Simulation summary

[G₀W₀@r2SCAN (with r2SCAN's spin-orbit coupling added)] BeZnH4 (space group C2221): calculated lowest direct G₀W₀ quasiparticle gap including SOC = 6.58 eV, calculated direct QP gap minus fundamental QP gap (G_0W_0, SOC included) = 0.00 eV
[r2SCAN, averaged at 300 K] orthorhombic FeGeSe₂ (space group Pmn2₁): average hole effective mass = 0.27 mₑ